First-principles data

Within HSE06, O-vacancy defect in an a-In-Zn-O film composition of In:Zn = 2:1 (atomic) (168-atom supercell, sample 5, E_F at the CBM, referenced to ½O2) (remark: a learned potential made the glass; not checked against measurements) is found to have a minimum formation energy among the sites for charge 0 of 2.28 eV.

Within harmonic transition-state theory on RPBE//rev-vdW-DF2, transfer of the CF3C(O)CC(CF3)O ligand from adsorbed Rh(CF3C(O)CC(CF3)O) to the Rh(111) surface, giving Rh* and CF3C(O)CC(CF3)O* is found to have a log10(k_1/s⁻¹), forward step, T = 200 °C of 10.3, a log10(k_1/s⁻¹), forward step, T = 300 °C of 10.8, a log10(k_1/s⁻¹), forward step, T = 400 °C of 11.2 and a log10 of the site-normalized backward rate constant in s⁻¹ at unit coverages, 300 °C of 10.5.

Within HSE06 on r²SCAN+rVV10 geometries, the P42/nmc tetragonal modification of Hf0.5Zr0.5O2 (coherent with the (011) plane of the polar phase at -3% biaxial strain, in its own most stable orientation, one SQS supercell (Hf16Zr16O64)) (remark: not checked against measurements; the tetragonal cell is distorted, and is tetragonal only on average) is found to have a calculated E_g of 5.9 eV.

An H on metal at interstitial H (charge -1) in amorphous indium gallium zinc oxide with an atomic ratio of In:Ga:Zn = 5:1:6 was studied in r²SCAN (remark: such values missed their lab check, which had only other elements; a learned potential made the glass; some sites include a lasting rearrangement of the glass; most sites probably have a lower form), where its unsigned quadrupolar coupling C_Q of the ²H nucleus, average of 16 sites equals 0.048 MHz, its smallest absolute ²H quadrupole coupling constant C_Q among 16 sites equals 0.014 MHz, its ²H C_Q magnitude (max. of 16 sites) equals 0.074 MHz, its 1σ width of the distribution of ²H quadrupolar coupling (C_Q) magnitudes over 16 sites equals 0.016 MHz, its size of the quadrupole coupling C_Q of ²H (mean over the 6 sites where it's bonded to 1 In and 1 Zn) equals 0.053 MHz and its size of the quadrupole coupling C_Q of ²H (mean over the 4 sites where it's bonded to 2 Zn) equals 0.047 MHz.

the gas-phase oxidative addition Rh(C2H4)2(acac) + H2O → RhH(C2H4)2(acac)(OH) (acac: acetylacetonate) was studied in r²SCAN-D4//ωB97X-D3(BJ) (remark: the same calculation in ωB97M-V missed its lab check on activation energies), where its enthalpy of the singlet transition state relative to the separated reactants at 298 K equals 137.6 kJ/mol.

Within unimolecular rate theory on PBE0-D3(BJ), gaseous SiCl3OC(CH3)(CHC(CH3)(O)) (10 Pa in a N2 background of 100 Pa) (remark: the same calculation in ωB97M-V missed its lab check on main-group rates; faster routes may be missing) is found to have a lg(k/s⁻¹) at 100 °C, total for one-step unimolecular decomposition of -28.9, a lg(k/s⁻¹) at 200 °C, total for one-step unimolecular decomposition of -19.5, a lg(k/s⁻¹) at 300 °C, total for one-step unimolecular decomposition of -13.2, a lg(k/s⁻¹) at 400 °C, total for one-step unimolecular decomposition of -8.5 and a T(k_tot = 0.01 s⁻¹) for one-step unimolecular decomposition of 600 °C.

the gas-phase reaction CH3CH2OH → CH3CHOH + H was studied in r²SCAN-D4//PBE0-D3(BJ) (remark: not checked against measurements), where its Δ_rH(298 K) equals 370.7 kJ/mol.

The reaction P-O + H2O → P-OH + H-O of one molecule with one P-O bond in borophosphosilicate glass with three B and two P to 14 Si (modelled as Si28B6P4O75) (at one 1.56 Å bond picked as typical, with the attacked P bonded to 4 O, and the leaving O to 1 P and 1 Si at an angle of 147° to the bond, in the product) was studied in r²SCAN+rVV10 (remark: the glass is a bond-switching model), where its net Bader charge of the phosphorus atom under attack equals 3.78 e, its partial charge (Bader) on the leaving O equals -1.53 e, its Bader effective charge of the O atom originating from the molecule equals -1.42 e and its Bader charge of the transferred hydrogen equals 0.70 e.

An O atom (bonded to 2 In and 2 Zn; 2.48 Å from the defect) at an O vacancy holding one H (charge +1; as H on metal; the missing O was bonded to 3 In and 1 Zn; nearest metals In at 2.1 Å, In at 2.3 Å, Zn at 2.4 Å, In at 2.7 Å and Zn at 3.1 Å) in amorphous indium gallium zinc oxide with an atomic ratio of In:Ga:Zn = 4:2:3 was studied in HSE06 on r²SCAN geometries (remark: such values missed their lab check; a learned potential made the glass), where its ¹⁷O quadrupole coupling constant (C_Q) equals 4.05 MHz.

The intrinsic stacking fault on (111) in BeSe (F-43m) (repeated every 51 Å) was studied in TASK on r²SCAN geometries (remark: not checked against measurements; a shift away from the gap comes only from the repetition), where its calculated bandgap narrowing equals -0.019 eV, its ΔE_v relative to the perfect crystal equals 0.015 eV and its conduction-band-edge shift with respect to the defect-free crystal, ΔE_CBM equals 0.034 eV.

The reaction Cl* + H* → HCl(g) (recombinative desorption) at the two atoms of one dimer (Ge-Cl and Ge-H) on otherwise H-passivated Ge(001) 2×1 strained −3.0% in plane (2.41 nm² surface cell) was studied in r²SCAN+rVV10 (remark: this method missed its lab check on barriers), where its E_act equals 1.79 eV, its backward barrier from the adsorbed products equals 0.02 eV and its overall activation energy, largest rise from any state to a later one, with desorption included equals 2.09 eV.

Within B2GP-PLYP-D3(BJ)//ωB97X-D3(BJ), the gas-phase dissociative ionization e⁻ + CoMe(CO)3 → CoMe(CO)2 + CO⁺ + 2 e⁻ (remark: not checked against measurements; the double hybrid and the other functionals disagree; a ground state's spin is unsure) is found to have a 0 K thermochemical limit for the reaction of 16.30 eV.

C54 TiSi2(001) with one adsorbed Si atom per cell (157 Å² surface cell, with a the shortest axis and c the longest) was studied in r²SCAN (remark: not checked against measurements; the bare face reconstructs in this cell), where its share of surface-reflected electrons that conserve k∥ equals 0.63 and its fraction of electrons undergoing interband reflection equals 0.34.

the reaction chain-C6* → CCCC* + C2* on Si-terminated tetragonal MoSi2(112) (chain-C6: a chain of bare carbon atoms) was studied in RPBE//rev-vdW-DF2, where its energy barrier for the surface reaction from the adsorbed initial state equals 2.29 eV.

Within ωB97M-V//ωB97X-D3(BJ), the gas-phase dissociative ionization e⁻ + Hf(OEt)4 → Hf(OEt)3 + OEt⁺ (rearranged) + 2 e⁻ (remark: not checked against measurements) is found to have a 0 K thermochemical limit for the reaction of 11.35 eV.

A native Ga interstitial (Ga_i) in gallium phosphide (GaP) (global-minimum configuration found for each charge state) was studied in HSE06 (remark: not checked against measurements), where its diagonal component of the isotropic elastic dipole tensor, P_11 = P_22 = P_33 (charge state +3, E_F at VBM, positive for lattice expansion) equals 13.5 eV.